Calculated properties

Calculations on Ag2Ga4HgLa2Zn (space group C222) with LDA (remark: doubtful: it includes the strain energy of another functional's geometry) yield a mixing energy relative to LaAgZnGa2 and LaAgHgGa2 in the I-4m2 structure of -3.164 meV atom⁻¹.